## NH2 on a free-standing MoSe2 monolayer, adsorbed as the whole molecule, 0.66 per square nanometre
r2SCAN+rVV10 results
shortest non-bonded adsorbate N to surface Se distance: 2.79 Å
largest change in N–H bond distance upon adsorption: 0.001 Å